Calculated properties

Sc2Ir5B2Si (space group P4/mbm), neutral Sc-on-Ir antisite (4-fold site), 40-atom cell
functional: DFT-PBEsol
average DOS within approximately ±0.4 eV of the Fermi level: 0.281 states/eV per atom

La4GePTe2 (space group No. 10), neutral Te antisite on the P site, 32-atom supercell
functional: HISS
average DOS within approximately ±0.4 eV of the Fermi level: 0.282 states/eV per atom

Ti2NbSi2C5 (space group No. 156), Ga at the Si position (site 1 of 2), sublattice concentration 1/8
functional: DFT-r2SCAN
average DOS within approximately ±0.4 eV of the Fermi level: 0.278 states/eV per atom

L12 Ir3Hf
functional: DFT-PBEsol
average DOS within approximately ±0.4 eV of the Fermi level: 0.731 states/eV per atom
G_Hill: 168.6 GPa
polycrystalline Young's modulus (Hill): 428.4 GPa
second-order elastic constant C11: 452.7 GPa
second-order elastic constant C12: 240.6 GPa
second-order elastic constant C44: 230.0 GPa

AlMn5Ta4 (space group No. 123)
functional: DFT-r2SCAN
remark: doubtful: the cell may not be fully relaxed
average DOS within approximately ±0.4 eV of the Fermi level: 0.499 states/eV per atom
spin polarisation in the vicinity of the Fermi level: -27.12 %
largest local spin magnetic moment μ_spin: 2.285 μB

Nb3Sr4O10 (space group No. 139), Ba at the Sr position (9-fold site), sublattice concentration 1/8
functional: rev-vdW-DF2
average DOS within approximately ±0.4 eV of the Fermi level: 0.255 states/eV per atom

AgF3 (space group Im-3), neutral O interstitial, 32-atom cell
functional: DFT-r2SCAN
average DOS within approximately ±0.4 eV of the Fermi level: 0.268 states/eV per atom

Al3AgNi2 (space group No. 156), neutral Ni-site vacancy (6-fold site), 24-atom supercell
functional: DFT-PBEsol
average DOS within approximately ±0.4 eV of the Fermi level: 0.503 states/eV per atom